DFT results

Q: What does GGA-PBEsol give for Li3CeBi2 (space group P-3m1)?
A: The lowest optical phonon at the zone centre (negative if imaginary) is 65.61 cm⁻¹.

Task: estimate the SevenNet-0+D3(BJ) (machine-learned potential) result for C4S6 (space group P21/c).
Answer: lowest optical phonon at the zone centre (negative if imaginary) 53.69 cm⁻¹

Task: estimate the PET-MAD-S 1.6+D3(BJ) (machine-learned potential) result for rhombohedral boron monoselenide (space group R-3m, No. 166).
Answer: lowest optical phonon at the zone centre (negative if imaginary) 130.3 cm⁻¹, mean lattice thermal conductivity at 300 K 65.97 W/(m K), lattice thermal conductivity across the c axis at 300 K 97.14 W/(m K), lattice thermal conductivity along the c axis at 300 K 3.628 W/(m K) and mean lattice thermal conductivity at 300 K with a single isotope of each element 138.6 W/(m K)

Q: What does PET-OMAD-S (machine-learned potential) give for HfPt2Ga (space group P63/mmc)?
A: The lowest optical phonon at the zone centre (negative if imaginary) is 57.65 cm⁻¹.

Task: estimate the HISS result for tetragonal La3RuZn2 (space group P4/mmm, No. 123) ((001) in-plane biaxial strain of -2.4%, no out-of-plane cell relaxation).
Answer: lowest optical phonon at the zone centre (negative if imaginary) 59.67 cm⁻¹

Task: estimate the PBEsol+D3(BJ) result for tetragonal AgInBr4 (space group I-4, No. 82) (P = 3 GPa) (remark: doubtful: it relaxed to a cell whose proportions differ from the given one's by over 8%).
Answer: lowest optical phonon at the zone centre (negative if imaginary) 36.38 cm⁻¹

Task: estimate the WC result for cubic Cd3ZnO4 (space group P-43m, No. 215) ((110) in-plane biaxial strain of +1%, no out-of-plane cell relaxation).
Answer: lowest optical phonon at the zone centre (negative if imaginary) 76.69 cm⁻¹

Q: What does MACE-MPA-0 (machine-learned potential) give for rhombohedral InGa3P3Bi (space group R3m, No. 160)?
A: The lowest optical phonon at the zone centre (negative if imaginary) is 21.78 cm⁻¹.

Q: What does r2SCAN meta-GGA give for cubic CaHfF6?
A: The lowest optical phonon at the zone centre (negative if imaginary) is 17.83 cm⁻¹, the mean electronic relative permittivity is 1.875, the long-wavelength refractive index (mean over directions) is 1.369 and the birefringence (extraordinary less ordinary index) is 0.000.

Task: estimate the AM05 result for CsRbAu2O4 (space group Amm2).
Answer: lowest optical phonon at the zone centre (negative if imaginary) 44.43 cm⁻¹

Q: What does r2SCAN+D3(BJ) give for rhombohedral In3Te4 (space group R-3m, No. 166) ((0001)-plane biaxial strain: -0.5%)?
A: The lowest optical phonon at the zone centre (negative if imaginary) is 20.20 cm⁻¹.

Task: estimate the r2SCAN meta-GGA result for rhombohedral Sc2CO (space group R-3m, No. 166).
Answer: lowest optical phonon at the zone centre (negative if imaginary) 86.39 cm⁻¹